Cs2AgBiCl6 double perovskite (Fm-3m) was studied in HSE06, corrected for spin-orbit coupling, where its theoretical direct band gap equals 2.97 eV.
Within r²SCAN+D3, wolframite-type MgWO4 (P2/c) is found to have a C<sub>33</sub> of 304 GPa, a C<sub>44</sub> of 80.0 GPa and a C<sub>66</sub> of 48.1 GPa.